Simulation summary

Cu(100), with half a layer of Cl in fourfold hollows (c(2×2)), recoil ejection of CuCl from the surface, recoil of 6.222 eV along the outward normal given to the entire CuCl group with the ligands it shares with neighbours, 8 Cu–Cu, 1 Cu–Cl and 3 Cl–Cu surface bonds, Cu 1.66 Å beneath the top atom, cell area 1.01 nm², 0 K, one trajectory | r2SCAN molecular dynamics | largest force drawing CuCl back toward the surface 2.41 eV/Å | height gain of the CuCl at peak restoring force 0.710 Å | polar ejection angle θ of CuCl at the moment of escape 20 ° | lateral kinetic energy of CuCl as it clears the surface 0.03 eV | rovibrational kinetic energy of CuCl as it clears the surface 0.43 eV | kinetic energy E$_{k}$ of the slab as the CuCl comes free of the surface 1.05 eV